Calculated properties

* ordered NbSnTe₂.₅S₀.₅Se (No. 8): rev-vdW-DF2 (remark: doubtful: it includes the strain energy of another functional's geometry) mixing energy relative to NbSnS₃Se and NbSnTe₃Se in the Pm structure 11.54 meV/atom